First-principles data

1. MoW₂Se₃Te₃, free-standing 2D crystal: DFT (PBEsol) mean distance to the nearest neighbour 2.586 Å, height between the outermost atoms 3.480 Å, lattice constant a 5.857 Å, mean distance from W to its 6 nearest neighbours 2.618 Å, mean distance from Mo to its 6 nearest neighbours 2.615 Å
2. theta-Al2Cu (space group I4/mcm), (101) surface, 7.6 Å film: DFT (PBE) mean distance to the nearest neighbour 2.514 Å, distance between the film's outermost nuclei 6.275 Å, shortest distance between two atoms 2.450 Å
3. HfZrC2 (space group R-3m), (10-10) surface, 4.7 Å film: DFT (PBEsol) mean distance to the nearest neighbour 2.149 Å, distance between the film's outermost nuclei 3.484 Å, shortest distance between two atoms 2.125 Å
4. CaTe (calcium telluride), slab model of the (110) surface, thickness ≈ 9 Å, Zn substituted for the outermost Ca: DFT (PBEsol) mean distance to the nearest neighbour 2.816 Å, height between the outermost atoms 6.823 Å, distance from a replaced site to the nearest atom of the rest of the film 2.664 Å